First-principles data

| crystal | symmetry | case | method | result |
|---|---|---|---|---|
| FeNaN | P6₃mc | +1% biaxial strain in the (10-10) plane | DFT-PBE | strain energy per atom 1.232 meV atom⁻¹; ⟨σ∥⟩ (tension positive) 1.584 GPa |
| Al₂NiRu | P4/mmm | -1.5% biaxial strain in the (001) plane | PET-OMat-S (machine-learned potential) | strain energy per atom 5.424 meV atom⁻¹; ⟨σ∥⟩ (tension positive) -4.521 GPa |
| NaLiSb2F12 | R-3m | -0.8% biaxial strain in the (10-10) plane | PET-OMat-S (machine-learned potential) | strain energy per atom 0.269 meV atom⁻¹; ⟨σ∥⟩ (tension positive) -0.313 GPa |
| SiGe₇ | P4̄3m | +1.6% biaxial strain in the (111) plane | DFT (LDA) | strain energy per atom 6.231 meV atom⁻¹; ⟨σ∥⟩ (tension positive) 2.811 GPa |
| PdTe₂ | P3̄m1 | +1.12% shear strain between [1-100] and [0001] | PET-OMAD-S (machine-learned potential) | strain energy per atom 0.298 meV atom⁻¹; shear stress 0.344 GPa |
| In2GaAlO6 | Cm | +4.5% shear strain between [001] and [010] | MACE-MPA-0 (machine-learned potential) | strain energy per atom 1.184 meV atom⁻¹; shear stress 0.654 GPa |
| rock-salt MgO | - | -2.4% uniaxial strain along [111] | PBE+D3(BJ) | strain energy per atom 5.900 meV atom⁻¹; axial stress under uniaxial loading (tensile positive) -8.162 GPa |
| wurtzite GaN | P6₃mc | +1% biaxial strain in the (0001) plane | PBEsol+D3(BJ) | strain energy per atom 2.897 meV atom⁻¹; ⟨σ∥⟩ (tension positive) 4.102 GPa |
| cubic SrTiO3 | Pm-3m | +2.4% uniaxial strain along [111], other dimensions held | DFT-PBE | strain energy per atom 6.057 meV atom⁻¹; axial stress under uniaxial loading (tensile positive) 7.121 GPa |
| B3 AlP | - | +1.12% shear strain between [110] and [001] | DFT-r2SCAN | strain energy per atom 0.537 meV atom⁻¹; shear stress 0.748 GPa |
| tetragonal SiS₂ | - | +1.6% biaxial strain in the (001) plane, other dimensions held | DFT-PBE | strain energy per atom 1.423 meV atom⁻¹; ⟨σ∥⟩ (tension positive) 0.699 GPa |
| FeRuV₂ | P4/mmm | -0.8% biaxial strain in the (100) plane | CHGNet 0.3.0 (machine-learned potential) | strain energy per atom 0.566 meV atom⁻¹; ⟨σ∥⟩ (tension positive) -0.685 GPa |
| SiGe₃O₈ | C2 | +2% uniaxial strain along [010], other dimensions held | PET-OMAD-S (machine-learned potential) | strain energy per atom 0.652 meV atom⁻¹; axial stress under uniaxial loading (tensile positive) 0.758 GPa |
| Al₁₀NbTa | P312 | +2.25% biaxial strain in the (0001) plane, other dimensions held | PET-OMAD-S (machine-learned potential) | strain energy per atom 11.03 meV atom⁻¹; ⟨σ∥⟩ (tension positive) 4.747 GPa |
| In3GaN4 | C2/m | -1.6% biaxial strain in the (001) plane | PET-MAD-S 1.6 (machine-learned potential) | strain energy per atom 6.899 meV atom⁻¹; ⟨σ∥⟩ (tension positive) -6.030 GPa |
| C16 NiZr₂ | - | +1.6% biaxial strain in the (001) plane, other dimensions held | EAM (force field) | strain energy per atom 7.271 meV atom⁻¹; ⟨σ∥⟩ (tension positive) 3.925 GPa |